According to r²SCAN ΔSCF on r²SCAN+rVV10 geometries, a Cl atom (bonded to Hf of the surface) of reacted Si2Cl6 (split into Cl4Si2 (on Hf and O) and 2 × Cl (on Hf)) on bare m-HfO2(-111) surface (surface coverage 0.76 nm⁻²) (remark: not checked against measurements; other products may be lower) has a Cl 2p3/2 XPS chemical shift referenced to the Cl atom bonded to Si in the free Si2Cl6 molecule of -3.36 eV, a Cl 2p3/2 binding-energy shift excluding final-state relaxation, relative to Cl bound to Si in gaseous Si2Cl6 of -1.99 eV and a final-state contribution to the Cl 2p3/2 core-level shift relative to Cl bonded to Si in gas-phase Si2Cl6 of -1.37 eV.
At the HSE06 ΔSCF on r²SCAN+rVV10 geometries level, a Cl atom (in Cl2HSi; bonded to Si; one of 2 alike) of the adsorbed product of the step O-H* + SiHCl3 → O-SiHCl2* + HCl on amorphous SiO2 surface at a coverage of 4.1 OH per nm² (surface coverage 0.69 nm⁻²) (remark: not checked against measurements; one small patch, and a learned potential made the glass; the surface is metastable, as it has a lower form; the product may have lower forms) shows a Cl 2p3/2 XPS chemical shift referenced to the Cl atom bonded to Si in the free SiHCl3 molecule of -0.45 eV.
According to r²SCAN ΔSCF on r²SCAN+rVV10 geometries, a Cl atom (in Cl3Ti; bonded to Ti, and to Si of the surface; one of 2 alike) of reacted TiCl4 (split into Cl3Ti (on Co and Si) and Cl (on Co and Si)) on adsorbate-free CoSi2(111) cut to expose an intact Si-Co-Si sandwich layer (surface coverage 0.91 nm⁻²) (remark: not checked against measurements; other products may be lower) has a Cl 2p3/2 BE shift (after adding the work function of the surface without adsorbates, reference: Cl attached to Ti in TiCl4 vapor) of -2.03 eV, a Cl 2p3/2 initial-state shift vs. Ti-bound Cl in TiCl4(g), adsorbate-free surface work function added of 0.48 eV and an electronic relaxation part of the work-function-corrected chlorine 2p3/2 XPS shift vs. Cl attached to Ti in TiCl4 vapour (Φ of the adsorbate-free surface added) of -2.51 eV.
According to r²SCAN ΔSCF on r²SCAN+rVV10 geometries, a Cl atom (bonded to Si, and to Ru of the surface; one of 3 alike) of intact adsorbed SiCl4 on bare Ru(0001) (coverage 0.99 per nm²) (remark: not checked against measurements; at best metastable, as a reacted form is lower) has a Cl 2p3/2 BE shift (after adding the work function of the surface without adsorbates, reference: Cl attached to Si in SiCl4 vapor) of -0.93 eV, a Cl 2p3/2 initial-state shift vs. Si-bound Cl in SiCl4(g), adsorbate-free surface work function added of 1.81 eV and an electronic relaxation part of the work-function-corrected chlorine 2p3/2 XPS shift vs. Cl attached to Si in SiCl4 vapour (Φ of the adsorbate-free surface added) of -2.74 eV.
At the r²SCAN ΔSCF on r²SCAN+rVV10 geometries level, a Cl atom (bonded to Si of the surface; one of 2 alike) of reacted Cl2 (split into 2 × Cl (on Si)) on Si(100)-(2×1), with one OH and one H on each dimer, and every OH on the same side of the row (coverage 0.85 per nm²) (remark: not checked against measurements; other products may be lower) shows a chemical shift ΔE_b of the chlorine 2p3/2 binding energy relative to chlorine bonded to chlorine in Cl2 vapour of -4.12 eV, a Cl 2p3/2 initial-state shift vs Cl bound to Cl in gaseous Cl2 of -1.68 eV and a final-state relaxation contribution to the Cl 2p3/2 chemical shift referenced to Cl bonded to Cl in the free Cl2 molecule of -2.44 eV.
At the RPBE ΔSCF on r²SCAN+rVV10 geometries level, a Cl atom (bonded to Ta, and to 2 Mo of the surface; one of 2 alike) of intact adsorbed TaCl5 on p(2×1)-O/Mo(110) (0.5 ML, threefold hollow) (surface coverage 0.89 nm⁻²) (remark: not checked against measurements; at best metastable, as a reacted form is lower) shows a Cl 2p3/2 binding energy plus the adsorbate-free surface's work function, minus the 2p3/2 binding energy of Cl bonded to Ta in gaseous TaCl5 at 2.32 Å from its heavy neighbor of -1.65 eV.
According to RPBE ΔSCF on r²SCAN+rVV10 geometries, a Cl atom (bonded to Al and 2 Ru of the surface; one of 2 alike) of reacted PCl3 (split into P (on Al and Ru) and 3 × Cl (on Al and Ru)) on bare RuAl(110) surface (surface coverage 1.00 nm⁻²) (remark: not checked against measurements; other products may be lower) has a Cl 2p3/2 BE shift (after adding the work function of the surface without adsorbates, reference: Cl attached to P in PCl3 vapor) of -2.85 eV.
At the HSE06 ΔSCF on r²SCAN+rVV10 geometries level, a Cl atom (bonded to 2 Zn of the surface) of reacted HCl (split into Cl (on Zn) and H (on O)) on bare a-InGaZnO4 surface (surface coverage 0.86 nm⁻²) (remark: not checked against measurements; one small patch, and a learned potential made the glass; other products may be lower) shows a Cl 2p3/2 XPS chemical shift referenced to the Cl atom bonded to H in the free HCl molecule of -2.81 eV.
At the RPBE ΔSCF on r²SCAN+rVV10 geometries level, a Cl atom (in CH3Cl2Si; bonded to Si, and to Cu of the surface) of reacted SiMeCl3 (split into CH3Cl2Si (on Cu) and Cl (on Cu)) on pristine copper (111) substrate (surface coverage 1.14 nm⁻²) (remark: not checked against measurements; other products may be lower) shows a core-level Cl 2p3/2 binding-energy shift (relative to Cl bonded to Si in gaseous SiMeCl3, after adding the adsorbate-free surface's work function) of -2.58 eV.
At the PBEsol ΔSCF on r²SCAN+rVV10 geometries level, a Cl atom (bonded to Al, and to Ir of the surface) of intact adsorbed AlMe2Cl on 0.25 ML O(fcc)/Ir(111)-(2×2) (surface coverage 0.98 nm⁻²) (remark: not checked against measurements; at best metastable, as a reacted form is lower) shows a core-level Cl 2p3/2 binding-energy shift (relative to Cl bonded to Al in gaseous AlMe2Cl, after adding the adsorbate-free surface's work function) of -1.38 eV.
At the PBEsol ΔSCF on r²SCAN+rVV10 geometries level, a Cl atom (bonded to Al of the surface) of the adsorbed product of the step MoCl5 → MoCl4* + Cl* on pristine α-Al2O3(0001) (surface coverage 0.73 nm⁻²) (remark: not checked against measurements; the product may have lower forms) shows a Cl 2p3/2 XPS chemical shift referenced to the Cl atom bonded to H in the free HCl molecule of -3.86 eV.